First-principles data

compound, system, theory, remark, IAO-derived net atomic charge q(S) in the ground state [e]
a-Al2O3/1L-MoS2 heterostructure, S atom (bonded to 3 Mo at 2.38 to 2.39 Å; 3.1 Å from the defect's centre; 1.6 Å into the monolayer MoS2 from the interface) at S on O's site (charge 0; 1.0 Å into the amorphous Al2O3 from the interface) in a stack, HSE06 on HSE06+D3(BJ) geometries, one small model of the interface, -0.14